Calculated properties

Al7Rh (Fm-3m, cubic)
functional: r2SCAN meta-GGA
wavelength of the dip in R(λ): 580 nm
reflectance at the dip: 68 %

Au5Rb6Cl (C2/m, monoclinic)
functional: r2SCAN meta-GGA
calculated smallest valence-to-conduction band separation at the same k-point: 2.80 eV
calculated SOC-corrected band gap: 2.72 eV

SnBaSb2 (I4/mcm, tetragonal)
functional: r²SCAN+rVV10
bulk elastic modulus: 36 GPa

NaLiNH (Pnma)
functional: r2SCAN meta-GGA
Vzz(Na): -2.03 ×10²¹ V/m²
EFG asymmetry parameter η at the Na site: 0.51
Na quadrupolar coupling magnitude: 5.12 MHz
highest nuclear quadrupole resonance frequency of sodium: 2.67 MHz
Vzz(Li): 0.42 ×10²¹ V/m²
EFG asymmetry parameter η at the Li site: 0.52

SnNiS (P213, cubic)
functional: r2SCAN meta-GGA
CIELAB lightness L*: 74
CIE 1976 a* coordinate: 1
CIE b*: -1
CIE 1976 a,b chroma: 1

CeNpN2Te (I4mm)
functional: HSE06 hybrid DFT
calculated VBM–CBM gap: 1.27 eV

In6Ag6La (Immm, orthorhombic)
functional: r2SCAN meta-GGA
average Bader volume of La: 24.4 Å^3
average Bader volume of Ag: 19.7 Å^3
average Bader volume of In: 22.3 Å^3

Sc2Fe2GeSiC (Cm)
functional: r2SCAN meta-GGA
46 component of the elastic stiffness tensor in Voigt notation: 0.9 GPa